Computed values

a-CaSi, melt-and-quench method / DFT (PBEsol) (remark: a learned potential made the glass) / Fermi-level density of states: 0.33 states/(eV atom) / energy above the Cmcm crystal: 0.205 eV/atom
amorphous InGaZnO4 with a low mass density of 5.24 g cm⁻³, O atom (bonded to 2 In and 1 Ga; 3.14 Å from the defect) at interstitial H (charge -1; as a hydroxyl; nearest metals Zn at 2.4 Å, In at 2.6 Å, In at 3.0 Å, Ga at 3.2 Å and Ga at 3.2 Å) / r2SCAN meta-GGA (remark: such values missed their lab check; a learned potential made the glass; metals trap two of the electrons, and in HSE06 such forms are almost never as stable as charge +1; includes a lasting rearrangement of the glass) / electric quadrupole coupling constant C_Q of the O-17 nucleus: 4.62 MHz / EFG asymmetry parameter η: 0.83